When the gas-phase reaction TiCl4 → TiCl3 + Cl is calculated with a collision-limit estimate on ωB97M-V//PBE0-D3(BJ) (remark: not checked against measurements; may be wrong, to judge by measurements), the log10 of an upper bound on the high-pressure rate constant in s⁻¹ (200 °C) is -21.3, the log10 of an upper bound on the high-pressure rate constant in s⁻¹ (300 °C) is -14.6 and the log10 of an upper bound on the high-pressure rate constant in s⁻¹ (400 °C) is -9.8. When the reaction AlMe2(OiPr) → C5H12AlO* + H* (by C-H scission; AlMe2(OiPr) = isopropoxodimethylaluminium) on clean Mo(110) surface (1.12 nm² cell) is calculated with optB88-vdW//r2SCAN+rVV10 (remark: r2SCAN+rVV10 missed its lab check on barriers; a lower path may exist; other bonds change too), the activation barrier (from the adsorbed state) is 0.37 eV, the transition-state energy (relative to the separated reactants) is -2.13 eV and the largest barrier from a minimum on the path itself is 0.51 eV. When one Al atom on free-standing pristine graphene, at 2% biaxial tension (at the transition state for passing through) is calculated with r2SCAN+rVV10, the distance from the sheet's mid-plane is 1.17 Å, the Bader charge of Al is 2.04 e, the Hirshfeld moment of Al is 0.40 μB, the net spin moment is 1 μB, the shortest Al-C distance is 1.89 Å and the deformation energy of the sheet is 11.95 eV. When the gas-phase dissociative electron attachment e⁻ + GeMe2Br → GeMe2 + Br⁻ is calculated with B2GP-PLYP-D3(BJ)//ωB97X-D3(BJ) (remark: not checked against measurements; a structure keeps a stray imaginary mode), the thermochemical threshold energy at 0 K is -0.64 eV. We ran optB88-vdW//r2SCAN+rVV10 on the reaction WF6 → WF5* + F* at a full inhibitor layer of acetylacetone (enol) (bound by Hacac → C5H7O2* + ½ H2; 3.4 per nm²), less one molecule per cell, on bare TiN(100) (1.78 nm² cell) (remark: not checked against measurements; the top may be a constrained point on the way into the layer) and found that its transition-state energy (relative to the separated reactants) is -0.82 eV and its shift of the transition-state energy by the inhibitor (inhibited less uninhibited surface, each at its best site) is 1.82 eV. When an O vacancy with added Cl near the interface of amorphous Al2O3 on bixbyite In2O3(001) (0.0 Å into the bixbyite In2O3 from interface 1) is calculated with HSE06 (remark: one site in one model; shallow levels aren't counted; includes a wider rearrangement of the stack), the stable charge across the gap of bixbyite In2O3 is 1 e. We ran r2SCAN+rVV10 + harmonic transition-state theory on rescaled r2SCAN geometries and vibrations on H diffusing interstitially in wolfram (Pm-3n) (no tunneling) (remark: the same calculation in r2SCAN missed its lab check on activation energies) and found that its log10 of the diffusivity in m²/s (100 °C) is -10.7, its log10 of the diffusivity in m²/s (400 °C) is -8.8, its log10 of the diffusivity in m²/s (800 °C) is -8.0, its activation energy of diffusion (Arrhenius slope at 400 °C) is 0.30 eV and its log10 of the diffusion prefactor D0 in m²/s (400 °C) is -6.6. When H3O⁺ attack on Si(SiH3)2(OH)-SiH3 (a molecular model of silicon) in water with hydrolysis of the Si–Si bond (3 further explicit waters, etchant at 1 mol/L, direct path with no adduct) is calculated with ωB97M-V/C-PCM//B3LYP-D4 (remark: this method missed its lab check; the change with temperature is unreliable; probably too high, as the hydronium must stay beside the bond), the log10 of the Eyring rate per bond in s⁻¹ (80 °C, 1 mol/L of etchant) is -16.3 and the log10 of the Eyring rate per bond in s⁻¹ (160 °C, 1 mol/L of etchant) is -13.0.